First-principles data

GGA-PBEsol run on cobalt (P6_3/mmc), cleavage along a (0001) plane doped with Re at Co sites, 4.78 Re per nm² or 1 per 4 primitive cells of the plane, neutral cell, cut between atomic planes 1.98 Å apart (remark: not checked against measurements) finished: relaxed cleavage energy (sum over both faces) = 5.32 J m⁻²
r2SCAN-D4//ωB97X-D3(BJ) run on protonolysis reaction SiH(CH3)3(g) + N2H4(g) → SiH(CH3)2(NHNH2)(g) + CH4(g) (remark: the same calculation in ωB97M-V missed its lab check on activation energies) finished: activation enthalpy at 298 K relative to the separated reactants on the singlet surface = 177.3 kJ/mol